DFT results

We ran PBEsol on HSE06 geometries on Cl on O's site in monoclinic ZrO2 (space group P21/c) (charge 0, spin 1/2, on the O site with 3 Zr at a mean 2.09 Å, about C1 symmetry, nucleus: Zr with 7 O at 2.06 to 2.28 Å, 3.12 Å from the atom with the most spin) (remark: hardly checked against measurements for such a metal; much of the isotropic part may be the PAW potential's error; the isotropic part is numerically unsure by about 3 MHz; the orbital term is left out, and may be large; the isotropic part lacks core polarization) and found that its ⁹¹Zr isotropic hyperfine coupling constant is 20.4 MHz.